Computed values

DFT (PBEsol) predicts that interstitial O at the (103)[010] symmetric tilt grain boundary in C11b WSi2 (one solute atom per 1.00 nm²) (remark: not checked against measurements) has an energy of the solute at its most stable segregation site minus that at an interstitial site in bulk WSi2 of -1.35 eV.
RPBE predicts that B in an interstitial site at the commensurate WSi2(110)/TiN(111) interface, WSi2 in its tetragonal form and TiN with Ti termination (one solute atom per 0.71 nm², matched at 4:9 surface cells, rotated by 0.2°, TiN strained by 1.2% and 0.4%) (remark: not checked against measurements; an idealized interface, with no sites tried inside the TiN) has an energy of the solute at its most stable segregation site minus that at an interstitial site in bulk WSi2 of -2.39 eV.
r2SCAN meta-GGA gives C in an interstitial site at the coincidence boundary between WSi2(110) (tetragonal) and SiC(111) (3C polytype, Si-terminated) (most stable interstitial site, one solute atom per 0.71 nm², matched at 4:9 surface cells, rotated by 0.2°, SiC strained by -1.7% and -2.5%) (remark: not checked against measurements; an idealized interface, with no sites tried inside the SiC) a segregation energy relative to an interstitial site in bulk WSi2 (negative = favourable) of -4.72 eV.
r2SCAN meta-GGA predicts that N (interstitial) at the CSL interface between WSi2(110) (tetragonal) and TaN(0001) (WC prototype, Ta-terminated) (one solute atom per 0.71 nm², matched at 4:9 surface cells, rotated by 0.2°, TaN strained by 3.1% and 2.3%) (remark: not checked against measurements; an idealized interface, with no sites tried inside the TaN) has an energy of the solute at its most stable segregation site minus that at an interstitial site in bulk WSi2 of -4.54 eV.